Calculated properties

We ran PET-MAD-S 1.6 (machine-learned potential) on V$_2$Rh$_2$In (space group I4/mmm) and found that its average volume per atom is 14.7 Å3/atom.
When S substituting for O (2-fold site) in SrAl2Ge2O8 (space group P-3) (1 in 24) is calculated with MS-B86bl (remark: doubtful: it includes the strain energy of another functional's geometry), the substitutional energy is 3.67 eV.
When the $\mathrm{C_{N}}$ defect (next to 6 Ti) in ScTiSnN (space group P-3m1) (substituted fraction x = 1/8) is calculated with SevenNet-l3i5 (machine-learned potential), the substitutional energy is 1.61 eV.
We ran r²SCAN+rVV10 on the neutral $\mathrm{V_{La}}$ defect (site 1 of 2) in SrLa$_2$HfO$_6$ (space group R3) (calculated in a cell of 40 atoms) and found that its total spin magnetic moment of the cell is 3 Bohr magnetons and its maximum site-projected spin moment is 0.565 Bohr magnetons.
We ran hybrid DFT (HSE06) on an isolated sheet of Y$_2$GeCl$_2$ and found that its calculated largest E$_g$ near the Fermi energy is 0.686 eV and its calculated energy of the lowest unoccupied state relative to the highest occupied state is 0.686 eV.
We ran DFT (PBEsol) on Ti3N4 (space group Pnma) and found that its average volume per atom is 9.8 Å3/atom.
When CaMgTaN$_3$ (space group P2$_1$/m) is calculated with hybrid DFT (HSE06), the average volume per atom is 11.9 Å3/atom.
We ran DFT (r2SCAN) on Ag$_5$Se$_2$S(100) (space group Imm2) (t$_{film}$ = 4.4 Å) (remark: doubtful) and found that its density of states N(E) averaged over approximately E$_F$ ± 0.2 eV is 0.318 states/eV per atom.
We ran DFT (r2SCAN) on SnC$_7$ (space group P-43m) and found that its directional harmonic mean hole mass ⟨1/m$_h$*⟩⁻¹ is 0.346 m_0 and its ΔH$_{mix}$ from the Fd-3m end members Sn and C is 1352 meV atom⁻¹.
We ran hybrid DFT (HSE06) on the $\mathrm{Au_{Cu}}$ defect in Sr$_2$Cu$_2$Zn (space group C2/m) (substituted fraction x = 1/14) and found that its substitutional energy is -1.22 eV.
We ran DFT (r2SCAN) on Ag$_3$Cu$_4$ (space group Cm) and found that its lattice parameter a is 10.78 angstrom, its cell parameter along the b axis is 2.778 angstrom, its c lattice constant is 6.792 angstrom, its density is 9.787 g/cm3, its mean distance to the closest neighbouring atom is 2.553 angstrom and its lattice angle β of the conventional cell is 105.4 °.
We ran WC on BaAuO$_2$(10-10) (space group R-3m) (t$_{film}$ = 10.9 Å) and found that its E$_{vac}$ − E$_F$ is 4.35 eV.